With DFT (PBEsol), we obtain for randomly placed Al atoms on Ir sites in Al1 Ir1 (space group No. 221) (c = 6.1/100 per lattice site, or 12% relative to Ir sites only) a typical nearest-neighbour Ir–Ir separation of 2.98 Å, a typical d_NN(Ir→Al) of 2.56 Å and a typical nearest-neighbour Al–Al separation of 2.66 Å.